Calculated properties

Rh (space group Fm-3m, #225), interstitial H paired with interstitial O, 108-atom host supercell by r²SCAN (remark: not checked against measurements) => E_bind for the most energetically favourable geometry found (positive if bound) 0.008 eV